First-principles data

monoclinic ZrO2, O–Nb complex (O_i–Nb_Zr), charge state -2, total spin 1/2, approximate point group C1; r2SCAN on HSE06 geometries; net spin on all the Nb atoms 0.75 electrons; net spin on all the O atoms 0.19 electrons; net spin on all the Zr atoms 0.06 electrons